DFT results

[DD-RSH-CAM] rhombohedral YOF [R-3m, rhombohedral], As atom occupying a F lattice site (AsF) (remark: the host's gap may be too wide): (-/2-) thermodynamic transition level above the valence band edge = 5.53 eV, (-/2-) thermodynamic transition level below the conduction band edge = 3.00 eV
[CCSD(T)//ωB97X-D3(BJ)] gas-phase electron-impact dissociative ionization WOCl3 + e⁻ → Cl⁺ + WOCl2 + 2e⁻ (remark: not checked against measurements; some of this molecule's thresholds have a large triples correction; a ground state's spin is unsure): thermochemical onset at 0 K = 16.62 eV
[r²SCAN + Landauer transport] Co solute at the Σ13(431)[-111] symmetric tilt grain boundary of fcc Cu, substitutional solute on the Cu site, 1.02 atoms nm⁻² (remark: this method missed its lab check on pure metals' clean boundaries; the functionals differ widely on the added resistance; what a magnetic solute adds depends strongly on the functional; may not be converged): specific resistance for spin-up electrons = 0.291 fΩ m², spin-down areal resistance = 0.357 fΩ m²
[PBEsol ΔSCF on r²SCAN+rVV10 geometries] amorphous SiO2 bearing 4.1 OH groups per square nanometer, N atom (in a molecule with no bond to the surface; bonded to 2 H and C; accepting an H bond from O, donating an H bond to O) of intact adsorbed BuNH2, at a coverage of 0.69/nm² (remark: its lab check passed, but had no case like this; one small patch, and a learned potential made the glass; the surface is metastable, as it has a lower form): binding energy Eb of the nitrogen 1s level with respect to the vacuum level of the surface without adsorbates (calibrated to one measured line) = 405.14 eV